Q: What does r2SCAN+rVV10 give for Mo incorporated on the Zr sublattice in ZrScBa2O6 [Fm-3m] (1/4 substitution)?
A: The spin polarisation of the electronic states near the Fermi level is -28.19 %, the net spin magnetisation per cell is 1.825 Bohr magnetons and the maximum atom-resolved spin moment is 0.147 Bohr magnetons.

Task: estimate the HSE06 hybrid DFT result for the (010) surface of Ni5PdFe6 [Cmmm] (slab thickness = 10.6 Å) (remark: doubtful: the run may have ended in a false, metastable or unconverged electronic or spin state).
Answer: spin polarisation of the electronic states near the Fermi level -47.65 % and maximum atom-resolved spin moment 3.367 Bohr magnetons

Q: What does r2SCAN meta-GGA give for a neutral F vacancy in OsRb2F6 [P-3m1] (calculated in a cell of 27 atoms)?
A: The spin polarisation of the electronic states near the Fermi level is -99.79 %, the net spin magnetisation per cell is 7 Bohr magnetons and the maximum atom-resolved spin moment is 1.685 Bohr magnetons.

Q: What does r2SCAN meta-GGA give for the (110) surface of IrCr [P4/mmm] (slab thickness = 13.1 Å) (remark: doubtful: the run may have ended in a false, metastable or unconverged electronic or spin state)?
A: The spin polarisation of the electronic states near the Fermi level is 27.39 % and the maximum atom-resolved spin moment is 3.179 Bohr magnetons.

Q: What does DFT (PBEsol) give for Ho2Fe6BC3 [P-6m2]?
A: The spin polarisation of the electronic states near the Fermi level is -59.36 % and the maximum atom-resolved spin moment is 3.691 Bohr magnetons.

Q: What does HSE06 hybrid DFT give for a (110) slab of ordered MgZr0.5Ti0.5 (t ≈ 8 Å, outermost Mg atoms replaced with Ag)?
A: The spin polarisation of the electronic states near the Fermi level is 13.59 % and the maximum atom-resolved spin moment is 1.214 Bohr magnetons.

Q: What does r2SCAN meta-GGA give for NiMn2Cr [P4/mmm] (remark: doubtful: the average over energy may be far from the value at the Fermi level itself, and can even change the other way)?
A: The spin polarisation of the electronic states near the Fermi level is -7.23 %.

Q: What does DFT (PBEsol) give for a neutral Cu vacancy in InCuCoSc [F-43m] (calculated in a cell of 32 atoms) (remark: doubtful: the cells may be in different spin or electronic states, so their differences needn't come from the stated change)?
A: The spin polarisation of the electronic states near the Fermi level is -0.43 %, the net spin magnetisation per cell is 0.547 Bohr magnetons and the maximum atom-resolved spin moment is 1.139 Bohr magnetons.